Simulation summary

At the DFT-PBEsol level, CdPdNiIn (F-43m) (constrained to the MgPdNiIn lattice) shows a near-Fermi-level density of states (DOS, window half-width ≈ 0.2 eV) of 0.452 states/eV per atom, a mean magnitude of the group velocity on the Fermi surface of 7.898 10⁵ m/s, a highest spin moment of any atom of 0.000 μ_B, an isotropically averaged Drude plasma energy of 7.174 eV and an orientation-averaged ρλ product of 7.986 10⁻¹⁶ Ω m².